{"compound": "amorphous La2Si2O7", "system": "reaction Si-O + H2 → Si-H + H-O of one molecule with one Si-O bond, at one 1.61 Å bond picked as typical, with the attacked Si bonded to 4 O, and the leaving O to 1 Si and 2 La at angles of 100° and 143° to the bond", "method": "transition-state theory on r²SCAN+rVV10", "remark": "not checked against measurements; a learned potential made the glass; includes the molecule's move from another atom, where it may react more easily; the attacked bond doesn't fully break; no tunnelling or back reaction", "common logarithm of the preexponential factor A in s⁻¹ (T = 25 °C, zero-point contribution included)": 14.1, "common logarithm of the preexponential factor A in s⁻¹ (T = 400 °C, zero-point contribution included)": 13.4, "common logarithm of the preexponential factor A in s⁻¹ (T = 900 °C, zero-point contribution included)": 13.2}
{"compound": "non-crystalline HfSiO4", "system": "reaction Hf-O + H2S → Hf-SH + H-O of one molecule with one Hf-O bond, attack at the Hf of one HfO6 unit, on a typical 2.07 Å bond whose leaving O is linked to 1 Si and 2 Hf at 100° and 141° to it", "method": "transition-state theory on r²SCAN+rVV10", "remark": "not checked against measurements; a learned potential made the glass; the attacked bond doesn't fully break; no tunnelling or back reaction", "common logarithm of the preexponential factor A in s⁻¹ (T = 25 °C, zero-point contribution included)": 14.4, "common logarithm of the preexponential factor A in s⁻¹ (T = 400 °C, zero-point contribution included)": 13.5, "common logarithm of the preexponential factor A in s⁻¹ (T = 900 °C, zero-point contribution included)": 13.3}
{"compound": "amorphous Si28B6P4O75 (BPSG, 3 B : 2 P : 14 Si)", "system": "reaction B-O + HBr → B-Br + H-O of one molecule with one B-O bond, attack on B in one BO3 unit, breaking a representative 1.38 Å bond to the O that bridges 1 B and 1 P at 142°", "method": "transition-state theory on r²SCAN+rVV10", "remark": "not checked against measurements; the glass is a bond-switching model; a higher saddle may lie on the way; no tunnelling or back reaction", "common logarithm of the preexponential factor A in s⁻¹ (T = 25 °C, zero-point contribution included)": 11.8, "log10(k/s⁻¹) at 400 °C, with the molecule already next to the bond": 0.2, "log10 of the number of reactions per bond per second at 400 °C when equilibrated with the gas at 1 bar": -6.9, "common logarithm of the preexponential factor A in s⁻¹ (T = 400 °C, zero-point contribution included)": 11.8, "log10(k/s⁻¹) at 900 °C, with the molecule already next to the bond": 5.1, "log10 of the number of reactions per bond per second at 900 °C when equilibrated with the gas at 1 bar": -1.7}
{"compound": "OSG network (SiCOH) of composition Si32C16O48H32 whose bridging units are 25% CH2", "system": "reaction Si-C + H2S → Si-SH + H-C of one molecule with one Si-C bond, attack on Si bonded to 2 O and 2 C, cleaving one typical 1.85 Å bond to C that carries 2 H and 2 Si, at 110°, 110° and 111° to that bond", "method": "transition-state theory on r²SCAN+rVV10", "remark": "not checked against measurements; the glass is a bond-switching model; no tunnelling or back reaction", "common logarithm of the preexponential factor A in s⁻¹ (T = 25 °C, zero-point contribution included)": 12.1, "log10(k/s⁻¹) at 400 °C, with the molecule already next to the bond": -9.1, "log10 of the number of reactions per bond per second at 400 °C when equilibrated with the gas at 1 bar": -11.8, "common logarithm of the preexponential factor A in s⁻¹ (T = 400 °C, zero-point contribution included)": 11.7, "log10(k/s⁻¹) at 900 °C, with the molecule already next to the bond": -0.4, "log10 of the number of reactions per bond per second at 900 °C when equilibrated with the gas at 1 bar": -4.5}